Computed values

1. Na6HgCl8 [Fm-3m]: r²SCAN 5d-projected electron count per Hg site in the occupied bands 10, Hg 5d-band center vs. VBM (occupied states) -4.99 eV, 3p-projected electron count per Cl site in the occupied bands 5.7, Cl 3p-band center vs. VBM (occupied states) -1.43 eV